Computed values

Ge3Si11 (Imm2), +3% uniaxial strain along [100], other dimensions held by r2SCAN => hole conductivity effective mass (directional harmonic mean) 0.201 mₑ, E(ε) − E(0) 10.43 meV atom⁻¹, σ (uniaxial, tension positive) 5.298 GPa
VHfN2 (P-6m2, hexagonal), (0001)-plane biaxial strain: +2.4% by PBEsol => lattice constant a 3.004 angstrom, c lattice constant 5.227 angstrom, volumetric mass density 10.47 g/cm^3, mean distance to the closest neighbouring atom 2.148 angstrom, smallest first-neighbour distance of hafnium 2.222 angstrom, longest Hf–X distance (X = first-shell neighbor) 2.222 angstrom
GaIn3Se3S, free-standing 2D crystal, under an in-plane biaxial strain of -1.2% by PBE => effective mass of electrons 0.19 mₑ
Hg2Ga2Se3Te (P3m1) by LDA => DOS within ~0.2 eV of EF 0.275 states/eV per atom
wurtzite AlN (P63mc), +2% uniaxial strain along [0001] by GLLB-SC => calculated direct gap Eg,dir 6.296 eV [experiment: unstrained AlN (2H, P63mc): band gap 6.2 eV (300 K)]
NbLaSe4 (P-4m2, tetragonal), external pressure of 4.5 GPa by r2SCAN => DOS within ~0.2 eV of EF 0.244 states/eV per atom
Zr3TiO8 (Pmm2) by HSE03 => calculated bandgap energy 4.0 eV
VTi2S4Se2 (P3m1, trigonal) by PBE+D3(BJ) => atomic volume 18 A^3/atom